DFT results

Within r2SCAN meta-GGA, Al$_3$B$_2$Ga$_2$Sb$_7$ (R3m) is found to have a V/N of 26.1 A^3/atom.

Within SevenNet-0 (machine-learned potential), Cu2Ag4Sc2B (I4/mmm) is found to have an E$_{form}$ of -0.08 eV atom⁻¹.

Within GGA-PBEsol, Cd5SSe2Te2 (R3m) (remark: without LO-TO splitting) is found to have a highest-frequency Γ mode without LO–TO splitting of 204 cm^-1.

Within WC, LaCuO3 (R-3c) (-1.2% uniaxial strain along [11-20]) is found to have a theoretical energy band gap of 0.00 eV.

Within rMGGAC, AlBN$_2$ (Pm) (+1% uniaxial strain along [100]) is found to have a theoretical energy band gap of 2.18 eV.

Within GGA-PBEsol, Hf$_2$MgTi (P4/mmm) is found to have a D(E) averaged from about 0.2 eV below to about 0.2 eV above E$_F$ of 0.919 states/eV per atom and a mean magnitude of the group velocity on the Fermi surface of 2.772 10⁵ m/s.

Within GGA-PBEsol, Mg5HgSe4Te2 (P3m1) (remark: without LO-TO splitting) is found to have a highest-frequency Γ mode without LO–TO splitting of 314 cm^-1.

Within r2SCAN meta-GGA, RhSrZn (P4/nmm) is found to have a ρ(300 K) of 17.5 μΩ cm.

Tl2LiIrCl6 (I4/m) was studied in optB88-vdW, where its theoretical energy band gap equals 1.48 eV.

AuCdCsSe$_2$ (Cmme) was studied in WC, where its V/N equals 29.9 A^3/atom.

Within GGA-PBEsol, Cu$_3$Rh$_2$ (I4/mmm) (at 8 GPa) is found to have a D(E) averaged from about 0.2 eV below to about 0.2 eV above E$_F$ of 1.284 states/eV per atom, a near-E$_F$ spin polarization of -8.40 % and a maximum atom-resolved spin moment of 0.220 Bohr magnetons.

Within DFT-LDA, ω-titanium (+2.4% uniaxial strain along [1-100]) is found to have a frequency of the lowest Γ-point optical mode (negative values denote imaginary frequencies) of 132.0 cm^-1.

Within PET-OMAD-S (machine-learned potential), AgAl$_4$Au$_3$ (I4mm) is found to have an E$_{form}$ of -0.33 eV atom⁻¹.

AlN (P42/mnm) (at 3 GPa) was studied in DD-RSH-CAM, where its theoretical energy band gap equals 6.15 eV. In the lab, AlN (phase not stated) at ambient pressure shows a band gap of 6.2 eV (298 K, second group's measurement, ±0.1 eV, optical absorption).

GaBP2 (P-4m2) (at 8 GPa) was studied in evGW0@r²SCAN, where its theoretical energy band gap equals 1.23 eV.

Within SevenNet-l3i5 (machine-learned potential), CdAs2PbO6 (R3) is found to have an E$_{form}$ of -1.05 eV atom⁻¹.

Within MACE-MPA-0 (machine-learned potential), Ge$_2$PdRu (P4/mmm) is found to have a V/N of 14.8 A^3/atom.

FePdPtTa (I-4m2) (+2% biaxial strain in the (001) plane) was studied in rVV10+SOC, where its D(E) averaged from about 0.2 eV below to about 0.2 eV above E$_F$ equals 1.125 states/eV per atom, its maximum atom-resolved spin moment equals 2.010 Bohr magnetons and its magnitude of the largest atomic orbital magnetic moment equals 0.086 Bohr magnetons.

Zn2Mn2S3Te (Pm) was studied in GGA-PBEsol, where its V/N equals 19.7 A^3/atom.

Within Stillinger-Weber (force field), Cd$_2$S$_4$SeZn$_3$ (R3m) is found to have a G$_{Hill}$ of 36.48 GPa, a polycrystalline Young's modulus (Hill) of 94.71 GPa, a C11 of 131.4 GPa, a C12 of 51.47 GPa, a C13 of 50.66 GPa and a C33 of 135.2 GPa.

Within AM05, ordered AlAs$_{0.4}$Sb$_{0.6}$ (R3m) is found to have a directionally averaged hole effective mass (harmonic mean) of 0.199 m0.

HfMo (Cmme) (on the lattice of TiMo) was studied in optPBE-vdW, where its D(E) averaged from about 0.2 eV below to about 0.2 eV above E$_F$ equals 1.045 states/eV per atom and its mean magnitude of the group velocity on the Fermi surface equals 4.237 10⁵ m/s.

Within HSEsol, Pb3HgSe3Te (R3m) is found to have a V/N of 27.9 A^3/atom.

Within PET-MAD-S 1.6 (machine-learned potential), Pd$_3$Pt$_6$ScY$_2$ (C2/m) (remark: without LO-TO splitting) is found to have a highest-frequency Γ mode without LO–TO splitting of 216 cm^-1.